DFT results

[revPBE] ZrHfSi2 (space group No. 47), on the lattice of ZrTiSi2: calculated bandgap = 0.00 eV
[HSE06@PBE] Zn3SSe2 (space group No. 44): calculated bandgap = 2.36 eV